a-InGaZnO4 at a low density of 4.75 g/cm³, O atom (bonded to 1 In and 2 Ga; 3.82 Å from the defect) at an O vacancy holding one H (charge -1; as H on metal; the missing O was bonded to 2 In and 1 Zn; nearest metals Zn at 1.8 Å, In at 2.3 Å, In at 2.3 Å, Ga at 3.2 Å and Ga at 3.7 Å) / r2SCAN meta-GGA (remark: such values missed their lab check; a learned potential made the glass; metals trap two of the electrons, and in HSE06 such forms are almost never as stable as charge +1) / ¹⁷O quadrupolar coupling constant C_Q: 5.50 MHz / EFG asymmetry parameter η: 0.57